Calculated properties

compound; symmetry; system; functional; remark; ω_max(Γ) [cm⁻¹]
Al4N3P; Pm; biaxial ε_∥ = -1.5%, (001) plane; hybrid DFT (HSE06); without LO-TO splitting; 749